DFT results

InSe6Ta3 (P63/mcm, hexagonal)
functional: r2SCAN+rVV10
remark: metallic, and in good metals electrons carry most of the heat
ratio of bulk modulus to shear modulus: 1.25
longitudinal speed of sound: 2.99 km/s
transverse speed of sound: 1.86 km/s
mean acoustic wave velocity: 2.05 km/s
characteristic Debye temperature Θ: 210 K
κ_min: 0.44 W/(m K)

As2BaV2 (I4/mmm, tetragonal)
functional: DFT-r2SCAN
elastic stiffness constant C11: 99.8 GPa
elastic stiffness constant C12: 33.7 GPa
elastic stiffness constant C13: 45.5 GPa
elastic stiffness constant C33: 107 GPa
elastic stiffness constant C44: 39.5 GPa
elastic stiffness constant C66: 42.4 GPa

Cu2GaS3 (Imm2, orthorhombic)
functional: DFT-r2SCAN
bulk modulus K: 86 GPa

Ca3CuIr (Pmmn, orthorhombic)
functional: DFT-r2SCAN
elastic stiffness constant C11: 80.7 GPa
elastic stiffness constant C12: 38.3 GPa
elastic stiffness constant C13: 33.6 GPa
elastic stiffness constant C22: 57.5 GPa
elastic stiffness constant C23: 9.7 GPa
elastic stiffness constant C33: 63.4 GPa

C2Yb (I4/mmm, tetragonal)
functional: DFT-r2SCAN
N_5d(EF) of Yb in states/(eV·Yb atom): 0.12
N_4f(EF) of Yb in states/(eV·Yb atom): 2.85
N_2p(EF) of C in states/(eV·C atom): 0.083

CoCsHoSe3 (Cmcm, orthorhombic)
functional: r2SCAN+rVV10
net non-4f magnetic moment: 0.00 μB per formula unit

AsCoHf (Pnma, orthorhombic)
functional: DFT-HSE06
computed bandgap: 0.00 eV

Ga3NiSc6 (P21/m, monoclinic)
functional: DFT-r2SCAN
N_3d(EF) of Sc in states/(eV·Sc atom): 0.86
N_3d(EF) of Ni in states/(eV·Ni atom): 0.27
N_4s(EF) of Ga in states/(eV·Ga atom): 0.018
N_4p(EF) of Ga in states/(eV·Ga atom): 0.26